Computed values

Within r2SCAN, ZrTiSe (P4/nmm) is found to have a plasma energy of 2.46 eV, a Fermi velocity vF (rms) of 3.00 ×10⁵ m/s, a figure of merit ρ0λ of 28.5 ×10⁻¹⁶ Ω m², a minimum plasma energy ħω_p of 1.53 eV, an ωp,max of 2.81 eV and a ρλ product along the best axis of 21.7 ×10⁻¹⁶ Ω m².